First-principles data

According to PBEsol0, titanite-type CaGe2O5 [C2/c] (+5.4% shear strain between [100] and [010]) has a computed band-gap energy of 5.25 eV.